| crystal | system | functional | remark | result |
|---|---|---|---|---|
| α-PbO2-type TiO2 with 2 B for Ti and 1 O vacancy in 8 formula units | lowest arrangement found, stress-free | DFT (LDA) | the same calculation in r2SCAN+rVV10 missed its lab check; the rutile cell is probably only metastable; the α-PbO2-type cell is probably only metastable; the α-PbO2-type cell is partly reconstructed; these methods wrongly put other TiO2 phases below rutile; the α-PbO2-type cell's phonons weren't tested | total-energy difference (this phase minus rutile) -79.5 meV per formula unit |
| B3 aluminum arsenide | Au_{Al} center | r2SCAN with HSE06 band edges | - | zero-phonon line for electron capture in charge state 0 1.17 eV; reorganisation energy λ for electron capture by a centre of charge 0 0.20 eV; avg. phonon energy (e⁻ capture at q = 0) 34 meV; HR factor S, lower limit (e⁻ capture, charge state 0) 5.9; classical barrier for electron capture by multiphonon emission at a center of charge 0 1.18 eV; spectral width of the emission at T = 300 K (e⁻ capture, initial q = 0) 0.26 eV |
| monoclinic (P21/c) ZrO2 with uncompensated vacancies on 3.12% of the O sites | clamped to the polar phase's (001) plane at 0% biaxial strain, in its own lowest orientation, Zr32O62 cell | r2SCAN+rVV10 | - | Born effective charge Z* of Zr (average) 5.21 e; Born effective charge Z* of O (average) -2.69 e |
| Rh(C2H4)2(acac) adsorbed on Rh(111) precovered with 15.9 Si per nm² | 1.57 nm² cell, acac: acetylacetonate | RPBE//rev-vdW-DF2 | the same calculation in rev-vdW-DF2 missed its lab check on clean surfaces; it may split as it lands; it binds differently on the clean surface | adsorption energy difference from the bare surface (positive if weaker) 0.03 eV |